{"compound": "La4Ir9B2", "space_group": "P-3m1", "system": "(01-13) surface", "method": "r2SCAN+rVV10", "surface energy γ [J m⁻²]": 2.15}
{"compound": "(10-12)-oriented hexagonal TaWSi4 surface", "space_group": "P6_422, #181", "method": "r²SCAN", "surface energy γ [J m⁻²]": 2.01}
{"compound": "orthorhombic AgMg2InS4", "space_group": "Pmn2_1, #31", "method": "r²SCAN", "cell volume per atom [Å³/atom]": 23.7}
{"compound": "Ba2SnB6O6S6", "space_group": "R-3", "method": "HSE", "computed bandgap [eV]": 3.34}
{"compound": "Hg3Zr2Ti3Br10", "space_group": "Cm", "method": "rev-vdW-DF2", "net magnetization [μB per atom]": 0.00}
{"compound": "orthorhombic Fe2Ga", "space_group": "Pnma, #62", "method": "r²SCAN", "crystal density [g cm⁻³]": 8.08, "energy relative to competing phases [meV per atom]": 26, "E_coh [eV per atom]": 4.15, "total density of states (TDOS) at EF [per eV per atom]": 0.41}
{"compound": "orthorhombic RuAl3Ge2", "space_group": "Pbcn, #60", "method": "r²SCAN", "crystal density [g cm⁻³]": 5.56, "energy relative to competing phases [meV per atom]": 70, "E_coh [eV per atom]": 4.47, "total density of states (TDOS) at EF [per eV per atom]": 0.23}
{"compound": "monoclinic Sc2Hf5Nb3C10", "space_group": "C2/m, #12", "method": "r²SCAN", "net magnetization [μB per atom]": 0.00}